Simulation summary

## second transition state in the aqueous cleavage of the Ge-Ge bond of Ge(GeH3)(OH)2-GeH3 (a cluster model of germanium) by F⁻, 3 further explicit waters, etchant at 1 mol/L, direct path with no adduct; at this point: H transfer
B3LYP-D4/C-PCM results
length of the Ge–Ge bond to the leaving group: 4.093 Å
imaginary-mode frequency ν$_{i}$ (magnitude): 1409 1/cm

## second intermediate in the aqueous cleavage of the Ge-Ge bond of GeH2(OH)-GeH3 (a cluster model of germanium) by F⁻, 3 further explicit waters, etchant at 1 mol/L, associative path; at this point: with the bond broken and a new group on the center
B3LYP-D4/C-PCM results
length of the Ge–Ge bond to the leaving group: 4.235 Å
germanium–fluorine distance in the new bond: 1.813 Å
angle θ between the newly formed bond and the bond to the leaving group (LG): 90 °

## transition state in the aqueous cleavage of the Ge-Ge bond of Ge(GeH3)2F-GeH3 (a cluster model of germanium) by HF, 3 further explicit waters, etchant at 1 mol/L, direct path with no adduct; at this point: Ge-F forms, Ge-Ge breaks and 4 H transfers
B3LYP-D4/C-PCM results
length of the Ge–Ge bond to the leaving group: 3.493 Å
imaginary-mode frequency ν$_{i}$ (magnitude): 266 1/cm
length of the forming Ge–F bond: 1.850 Å
angle of the bond being formed to the leaving-group bond: 172 °

## second intermediate in the aqueous cleavage of the Ge-Ge bond of Ge(OGeH3)3-GeH3 (a cluster model of germanium under its native oxide) by water, 3 further explicit waters, in pure water, associative path; at this point: with the bond broken and a new group on the center
B3LYP-D4/C-PCM results
length of the Ge–Ge bond to the leaving group: 4.302 Å

## the second transition state in the aqueous cleavage of the Ge-Ge bond of Ge(GeH3)(OH)2-GeH3 (a cluster model of germanium) by HF, 3 further explicit waters, etchant at 1 mol/L, associative path; at this point: Ge-Ge breaks
B3LYP-D4/C-PCM results
length of the Ge–Ge bond to the leaving group: 3.616 Å
imaginary-mode frequency ν$_{i}$ (magnitude): 39 1/cm

## the transition state in the aqueous oxidation of the Ge-Ge bond of GeH2(GeH3)-GeH3 (a cluster model of germanium) by H2O2 with HF, 3 further explicit waters, etchant at 1 mol/L, its parts already together, one-step oxidation; at this point: 2 Ge-O bonds form, Ge-Ge breaks, O-O breaks and H transfer
B3LYP-D4/C-PCM results
length of the Ge–Ge bond to the leaving group: 2.592 Å
imaginary-mode frequency ν$_{i}$ (magnitude): 712 1/cm
length of the forming Ge–O bond: 2.593 Å
angle of the bond being formed to the leaving-group bond: 53 °

## first transition state in the aqueous cleavage of the Ge-Ge bond of GeH(SiH3)2-GeH3 (a cluster model of SiGe) by OH⁻, 3 further explicit waters, etchant at 1 mol/L, direct path with no adduct; at this point: Ge-O forms, Ge-Ge breaks and H transfer
B3LYP-D4/C-PCM results
length of the Ge–Ge bond to the leaving group: 2.675 Å
imaginary-mode frequency ν$_{i}$ (magnitude): 57 1/cm
length of the forming Ge–O bond: 2.152 Å
angle of the bond being formed to the leaving-group bond: 173 °

## third transition state in the aqueous cleavage of the Ge-Ge bond of Ge(OH)3-GeH3 (a cluster model of germanium) by OH⁻, 3 further explicit waters, etchant at 1 mol/L, associative path; at this point: H transfer
B3LYP-D4/C-PCM results
length of the Ge–Ge bond to the leaving group: 4.165 Å
imaginary-mode frequency ν$_{i}$ (magnitude): 1382 1/cm

## third intermediate in the aqueous cleavage of the Ge-Ge bond of GeF3-GeH3 (a cluster model of germanium) by HF2⁻, 3 further explicit waters, etchant at 1 mol/L, associative path; at this point: with the bond broken and a new group on the center
B3LYP-D4/C-PCM results
length of the Ge–Ge bond to the leaving group: 4.411 Å

## third transition state in the aqueous cleavage of the Ge-Ge bond of Ge(SiH3)2(OH)-GeH3 (a cluster model of SiGe) by OH⁻, 3 further explicit waters, etchant at 1 mol/L, associative path; at this point: H transfer
B3LYP-D4/C-PCM results
length of the Ge–Ge bond to the leaving group: 4.133 Å
imaginary-mode frequency ν$_{i}$ (magnitude): 1337 1/cm

## the first transition state in the aqueous cleavage of the Ge-Ge bond of Ge(GeH3)(OH)2-GeH3 (a cluster model of germanium) by water (helped by F⁻), 3 further explicit waters, etchant at 1 mol/L, direct path with no adduct; at this point: Ge-O forms, Ge-Ge breaks and H transfer
B3LYP-D4/C-PCM results
length of the Ge–Ge bond to the leaving group: 3.408 Å
imaginary-mode frequency ν$_{i}$ (magnitude): 44 1/cm
length of the forming Ge–O bond: 1.834 Å
angle of the bond being formed to the leaving-group bond: 170 °

## intermediate in the aqueous oxidation of the Ge-Ge bond of Ge(GeH3)(OH)2-GeH3 (a cluster model of germanium) by peracetic acid, 3 further explicit waters, etchant at 1 mol/L, multistep oxidation; at this point: adduct
B3LYP-D4/C-PCM results
length of the Ge–Ge bond to the leaving group: 2.448 Å

## second transition state in the aqueous cleavage of the Ge-Ge bond of Ge(GeH3)(OH)2-GeH3 (a cluster model of germanium) by HF2⁻ with NH4⁺, 3 further explicit waters, etchant at 1 mol/L, its parts already together, direct path with no adduct; at this point: H transfer
B3LYP-D4/C-PCM results
length of the Ge–Ge bond to the leaving group: 4.225 Å
imaginary-mode frequency ν$_{i}$ (magnitude): 1004 1/cm

## second transition state in the aqueous cleavage of the Ge-Ge bond of GeH(OH)2-GeH3 (a cluster model of germanium) by F⁻, 3 further explicit waters, etchant at 1 mol/L, associative path; at this point: Ge-Ge breaks
B3LYP-D4/C-PCM results
length of the Ge–Ge bond to the leaving group: 3.394 Å
imaginary-mode frequency ν$_{i}$ (magnitude): 71 1/cm

## first transition state in the aqueous cleavage of the Ge-Ge bond of Ge(GeH3)2(OH)-GeH3 (a cluster model of germanium) by HF2⁻, 3 further explicit waters, etchant at 1 mol/L, direct path with no adduct; at this point: Ge-F forms and Ge-Ge breaks
B3LYP-D4/C-PCM results
length of the Ge–Ge bond to the leaving group: 3.435 Å
imaginary-mode frequency ν$_{i}$ (magnitude): 92 1/cm
length of the forming Ge–F bond: 1.860 Å
angle of the bond being formed to the leaving-group bond: 173 °

## first transition state in the aqueous cleavage of the Ge-Ge bond of GeH(OH)2-GeH3 (a cluster model of germanium) by F⁻, 3 further explicit waters, etchant at 1 mol/L, associative path; at this point: Ge-F forms
B3LYP-D4/C-PCM results
length of the Ge–Ge bond to the leaving group: 2.427 Å
imaginary-mode frequency ν$_{i}$ (magnitude): 31 1/cm
length of the forming Ge–F bond: 2.568 Å
angle of the bond being formed to the leaving-group bond: 79 °

## the transition state in the aqueous cleavage of the Ge-Ge bond of GeH(GeH3)(OH)-GeH3 (a cluster model of germanium) by HF, 3 further explicit waters, etchant at 1 mol/L, direct path with no adduct; at this point: Ge-F forms, Ge-Ge breaks and 2 H transfers
B3LYP-D4/C-PCM results
length of the Ge–Ge bond to the leaving group: 3.851 Å
imaginary-mode frequency ν$_{i}$ (magnitude): 656 1/cm
length of the forming Ge–F bond: 1.821 Å
angle of the bond being formed to the leaving-group bond: 175 °

## first transition state in the aqueous oxidation of the Ge-Ge bond of GeF3-GeH3 (a cluster model of germanium) by H2O2, 3 further explicit waters, etchant at 1 mol/L, multistep oxidation; at this point: Ge-O forms, Ge-Ge breaks and H transfer
B3LYP-D4/C-PCM results
length of the Ge–Ge bond to the leaving group: 2.480 Å
imaginary-mode frequency ν$_{i}$ (magnitude): 46 1/cm

## third transition state in the aqueous cleavage of the Ge-Ge bond of Ge(GeH3)(OH)2-GeH3 (a cluster model of germanium) by HF, 3 further explicit waters, etchant at 1 mol/L, associative path; at this point: 2 H transfers
B3LYP-D4/C-PCM results
length of the Ge–Ge bond to the leaving group: 4.131 Å
imaginary-mode frequency ν$_{i}$ (magnitude): 1353 1/cm

## second intermediate in the aqueous cleavage of the Ge-Ge bond of GeH2(OH)-GeH3 (a cluster model of germanium) by OH⁻, 3 further explicit waters, etchant at 1 mol/L, associative path; at this point: with the bond broken and a new group on the center
B3LYP-D4/C-PCM results
length of the Ge–Ge bond to the leaving group: 4.225 Å

## the second intermediate in the aqueous cleavage of the Ge-Ge bond of GeH(GeH3)F-GeH3 (a cluster model of germanium) by HF, 3 further explicit waters, etchant at 1 mol/L, associative path; at this point: with the bond broken and a new group on the center
B3LYP-D4/C-PCM results
length of the Ge–Ge bond to the leaving group: 5.442 Å

## third transition state in the aqueous cleavage of the Ge-Ge bond of Ge(OGeH3)3-GeH3 (a cluster model of germanium under its native oxide) by water, 3 further explicit waters, in pure water, associative path; at this point: 2 H transfers
B3LYP-D4/C-PCM results
length of the Ge–Ge bond to the leaving group: 4.047 Å
imaginary-mode frequency ν$_{i}$ (magnitude): 1336 1/cm

## first transition state in the aqueous oxidation of the Ge-Ge bond of Ge(OH)3-GeH3 (a cluster model of germanium) by peracetic acid, 3 further explicit waters, etchant at 1 mol/L, multistep oxidation; at this point: Ge-O forms
B3LYP-D4/C-PCM results
length of the Ge–Ge bond to the leaving group: 2.435 Å
imaginary-mode frequency ν$_{i}$ (magnitude): 49 1/cm
length of the forming Ge–O bond: 2.633 Å
angle of the bond being formed to the leaving-group bond: 85 °

## transition state in the aqueous cleavage of the Ge-Ge bond of GeH(GeH3)(SiH3)-GeH3 (a cluster model of SiGe) by HF2⁻, 3 further explicit waters, etchant at 1 mol/L, direct path with no adduct; at this point: Ge-F forms, Ge-Ge breaks and H transfer
B3LYP-D4/C-PCM results
length of the Ge–Ge bond to the leaving group: 3.552 Å
imaginary-mode frequency ν$_{i}$ (magnitude): 47 1/cm
length of the forming Ge–F bond: 1.870 Å
angle of the bond being formed to the leaving-group bond: 177 °

## the first transition state in the aqueous cleavage of the Ge-Ge bond of Ge(GeH3)(OH)2-GeH3 (a cluster model of germanium) by HF with HCl, 3 further explicit waters, etchant at 1 mol/L, its parts already together, associative path; at this point: Ge-F forms and 3 H transfers
B3LYP-D4/C-PCM results
length of the Ge–Ge bond to the leaving group: 2.444 Å
imaginary-mode frequency ν$_{i}$ (magnitude): 160 1/cm
length of the forming Ge–F bond: 2.343 Å
angle of the bond being formed to the leaving-group bond: 82 °

## second transition state in the aqueous cleavage of the Ge-Ge bond of Ge(GeH3)2(OH)-GeH3 (a cluster model of germanium) by water, 3 further explicit waters, in pure water, direct path with no adduct; at this point: H transfer
B3LYP-D4/C-PCM results
length of the Ge–Ge bond to the leaving group: 4.228 Å
imaginary-mode frequency ν$_{i}$ (magnitude): 664 1/cm

## intermediate in the aqueous cleavage of the Ge-Ge bond of GeH2(GeH3)-GeH3 (a cluster model of germanium) by OH⁻, 3 further explicit waters, etchant at 1 mol/L, direct path with no adduct; at this point: with the bond broken and a new group on the center
B3LYP-D4/C-PCM results
length of the Ge–Ge bond to the leaving group: 4.363 Å
germanium–oxygen distance in the new bond: 1.837 Å
angle θ between the newly formed bond and the bond to the leaving group (LG): 93 °

## second transition state in the aqueous oxidation of the Ge-Ge bond of GeH2(OH)-GeH3 (a cluster model of germanium) by H2O2, 3 further explicit waters, etchant at 1 mol/L, multistep oxidation; at this point: Ge-O forms, Ge-Ge breaks and O-O breaks
B3LYP-D4/C-PCM results
length of the Ge–Ge bond to the leaving group: 2.538 Å
imaginary-mode frequency ν$_{i}$ (magnitude): 486 1/cm

## intermediate in the aqueous cleavage of the Ge-Ge bond of Ge(GeH3)(OH)2-GeH3 (a cluster model of germanium) by HF2⁻ with NH4⁺, 3 further explicit waters, etchant at 1 mol/L, its parts already together, direct path with no adduct; at this point: with the bond broken and a new group on the center
B3LYP-D4/C-PCM results
length of the Ge–Ge bond to the leaving group: 4.234 Å
germanium–fluorine distance in the new bond: 1.790 Å
angle θ between the newly formed bond and the bond to the leaving group (LG): 158 °

## first transition state in the aqueous cleavage of the Ge-Ge bond of GeHF2-GeH3 (a cluster model of germanium) by HF, 3 further explicit waters, etchant at 1 mol/L, associative path; at this point: Ge-F forms and H transfer
B3LYP-D4/C-PCM results
length of the Ge–Ge bond to the leaving group: 2.438 Å
imaginary-mode frequency ν$_{i}$ (magnitude): 147 1/cm
length of the forming Ge–F bond: 2.307 Å
angle of the bond being formed to the leaving-group bond: 88 °

## the first transition state in the aqueous cleavage of the Ge-Ge bond of Ge(GeH3)3-GeH3 (a cluster model of germanium) by F⁻, 3 further explicit waters, etchant at 1 mol/L, direct path with no adduct; at this point: Ge-F forms and Ge-Ge breaks
B3LYP-D4/C-PCM results
length of the Ge–Ge bond to the leaving group: 3.578 Å
imaginary-mode frequency ν$_{i}$ (magnitude): 135 1/cm
length of the forming Ge–F bond: 1.875 Å
angle of the bond being formed to the leaving-group bond: 168 °

## second transition state in the aqueous cleavage of the Ge-Ge bond of GeH3-GeH3 (a cluster model of germanium) by HF2⁻, 3 further explicit waters, etchant at 1 mol/L, direct path with no adduct; at this point: H transfer
B3LYP-D4/C-PCM results
length of the Ge–Ge bond to the leaving group: 3.576 Å
imaginary-mode frequency ν$_{i}$ (magnitude): 624 1/cm